Calculated properties

Within DFT (r2SCAN), half-Heusler YNiBi in F-43m, No. 216 is found to have a volume per atom of 22.4 Å3/atom. TaW6 in Fmmm (-2% biaxial strain in the (010) plane) was studied in DFT (PBEsol), where its calculated VBM–CBM gap equals 0.00 eV. HfNb in R-3m was studied in DFT (PBE), where its volume per atom equals 20.4 Å3/atom. Within DFT (PBEsol), HfTa2O6 in P-3m1, No. 164 (in the HfZr2O6 lattice) is found to have a density of states within about 0.2 eV of the Fermi energy of 0.404 states/eV per atom. Within GFN1-xTB (tight binding), wurtzite GaN in P6_3mc, No. 186 (external pressure of 2.5 GPa) is found to have a softest optical mode frequency at q = 0 (negative if unstable) of 96.29 1/cm. MnFe2Ni2 in P4/mmm was studied in PET-OMat-S (machine-learned potential), where its volume per atom equals 11.2 Å3/atom. chloromagnesite (MgCl2) ((0001)-plane biaxial strain: +2.4%) was studied in r2SCAN+D4 (remark: without LO-TO splitting), where its highest Γ-point phonon frequency equals 330 1/cm. Within DFT (PBEsol), ZnGeN2 in P3m1 (on the lattice of ZnSnN2) is found to have a calculated VBM–CBM gap of 0.00 eV. Measurements on unstrained ZnGeN2 (Pna21) find a band gap of 3.3 eV (approximate value).